Simulation summary

DFT-PBEsol run on monoclinic Y2CoInGa in Cm, monoclinic (remark: doubtful: the cell and its end members may not have kept one structure) finished: formation energy referenced to the C2/m phases of Y2CoGa2 and Y2CoIn2 = 26.08 meV per atom
PET-OMat-S (machine-learned potential) run on monoclinic Y4Co2InGa3 in Cm, monoclinic (remark: doubtful: the cell and its end members may not have kept one structure) finished: formation energy referenced to the C2/m phases of Y2CoGa2 and Y2CoIn2 = 17.28 meV per atom